Calculated properties

[transition-state theory on rev-vdW-DF2//r2SCAN+rVV10] amorphous Si3N4 with 4.3×10¹⁴ cm⁻² NH2 and 4.3×10¹⁴ cm⁻² NH, reaction N-H* + HfCp(OMe)3 → N-Hf(C5H5)(OMe)2* + MeOH (HfCp(OMe)3 = (cyclopentadienyl)trimethoxohafnium) at a full inhibitor layer of acetic acid (bound by AcOH + NH2* → C2H3O2* + NH3; 4.3 per nm²), less one molecule per cell,, at a gas pressure of 10 Pa, in a 1.16 nm² simulation cell (remark: not checked against measurements; its edge-sharing tetrahedra may be unusually reactive; one patch of a glass that a learned potential made; the slab has a lower form; with estimated vibrations): Arrhenius parameter Ea for the rate constant from the adsorbed state at 250 °C = 1.00 eV, log10 of the forward rate constant from the adsorbed state (s⁻¹) at 250 °C = -1.7, log10(k_rev/s⁻¹) at 250 °C = 11.1, log10 of the reaction probability per surface collision at 250 °C = -12.9
[transition-state theory on optB88-vdW//r2SCAN+rVV10] Ru (0001), bare, reaction aniline → NHPh* + H* (by N-H scission), at a gas pressure of 10 Pa, in a 1.01 nm² simulation cell (remark: r2SCAN+rVV10 missed its lab check on sticking probabilities; with estimated vibrations): Arrhenius parameter Ea for the rate constant from the adsorbed state at 250 °C = 0.76 eV, log10 of the forward rate constant from the adsorbed state (s⁻¹) at 250 °C = 5.9, log10(k_rev/s⁻¹) at 250 °C = 5.1, log10 of the reaction probability per surface collision at 250 °C = 0.0